Computed values

crystal & symmetry & system & method & result \\
\hline
TiZr$_{3}$O$_{8}$ & No. 42 & Cl replacing O (ClO) (3-fold site), 1 out of 16 & SevenNet-0 (machine-learned potential) & ΔE$_{sub}$ 3.35 eV \\
SnSi2Ge3 & Cm & Ga substituting for Si (site 2 of 3), 1 in 12 & r2SCAN+rVV10 & calculated width of the largest electronic gap close to E$_{F}$ 0.444 eV; calculated E$_{gap}$ (HOMO-LUMO) 0.000 eV \\